Computed values

HfNbSi (space group P4/nmm), (001) surface
functional: r²SCAN
surface energy: 2.46 J/m²

CdCu₂S₃SnTe (space group Cm), neutral Cu vacancy, Cu-rich
functional: r²SCAN
formation enthalpy: 0.39 eV

LaO₁₉Ta₇ (space group P-6c2)
functional: HSE06
V/N: 12.5 Å³/atom

Ga₃Ti₄V (space group I4/mmm), (100) surface
functional: r²SCAN
vacuum work function: 4.58 eV

Al₂CS (space group R-3m)
functional: G0W0@r2SCAN
calculated Eg^QP (G₀W₀): 3.84 eV

NiGeTeO6 (space group P-31c)
functional: HSE06
calculated band gap Eg: 4.23 eV

O₂Sn₃Sr₉ (space group P-3m1), Br interstitial
functional: the study of a defect (r2SCAN, against HSE06's band edges)
E_form (mid-gap Fermi level, growth conditions favoring the defect): 1.02 eV
energy to form the interstitial from its elemental reservoir at a mid-gap Fermi level: -2.67 eV

CaMgP₂Sr (space group Cmc2₁)
functional: G0W0 with spin-orbit coupling
calculated band gap Eg: 2.22 eV

CaMgSi (space group Pnma)
functional: r2SCAN+rVV10
ΔHf: -0.51 eV per atom

NaNbO₂ (space group P6₃/mmc), (0001) surface
functional: r2SCAN+rVV10
surface energy: 1.32 J/m²

Mg₇Tm (space group I4/mmm)
functional: r²SCAN
G: 20 GPa
Young's modulus of elasticity: 51 GPa

Zr5Sb3 (space group P63/mcm), (0001) surface
functional: r²SCAN
surface energy: 1.18 J/m²

SSe₄Zn₅ (space group R3m)
functional: G0W0@r2SCAN (with r2SCAN's spin-orbit coupling added)
calculated Eg,dir − Eg (G0W0+SOC): 0.00 eV

Ru₂TaTi (space group Fm-3m), neutral Ta vacancy, Ta-rich
functional: r²SCAN
formation enthalpy: 1.00 eV

AgCuIn2Te2S2 (space group C2)
functional: r2SCAN+rVV10
magnetic moment per atom: 0.00 μB/atom

vacancy-ordered double perovskite Cs2SnBr6 (space group Fm-3m)
functional: r²SCAN
magnetic moment per atom: 0.00 μB/atom

CeCoGe (space group P4/nmm)
functional: r²SCAN
G: 31 GPa
Young's modulus of elasticity: 80 GPa

Ba₂BiF₂ (space group I4/mmm), (103) surface
functional: r²SCAN
adsorption energy of the undissociated H₂ molecule with the r²SCAN meta-GGA: -0.08 eV

GaO (space group Pbca)
functional: r²SCAN
magnetic moment per atom: 0.00 μB/atom

NiP₄Tc₃ (space group Pm)
functional: LDA
magnetic moment per atom: 0.00 μB/atom

Rh2As (space group Pnma), interstitial Ar
functional: r²SCAN
partial atomic volume of a single added Ar atom: 49.5 Å3
change in total magnetization of the cell upon insertion of one Ar atom: 0.00 μ_B

I₆MnSn₂ (space group C2/m)
functional: r2SCAN+U+rVV10
V/N: 35.6 Å³/atom

Al₂₄BiGa₇N₃₂ (space group Cm), wavelength: 405, thickness: 1000, diameter: 30, bias: 2, gap: HSE06, bands: semilocal
functional: a photodiode's simulation (drift-diffusion, with HSE06's gap and AMSET on r2SCAN's bands)
photodetector bandwidth: 2.05 GHz
photodiode quantum efficiency (QE) at 405 nm: 100 %
bandwidth-efficiency product (BEP): 2.04 GHz
saturation photocurrent density: 264.5 A/cm²

CdKSb (space group P6₃/mmc)
functional: r2SCAN+rVV10
V/N: 33.4 Å³/atom